Within r²SCAN+rVV10, CuCo<sub>3</sub>Ta<sub>2</sub> (space group R-3m, no. 166) (+4.5% [0001]/[1-100] shear strain) is found to have a density of states within about 0.2 eV of the Fermi level of 0.898 states/eV per atom, an energy relative to the unstrained cell of 8.862 meV/atom and a shear stress of 5.119 GPa.
Within DFT (LDA), GaPt<sub>2</sub>CaSr (space group Imm2, no. 44) ((010) plane strained biaxially by -0.5%) is found to have a density of states within about 0.2 eV of the Fermi level of 0.401 states/eV per atom.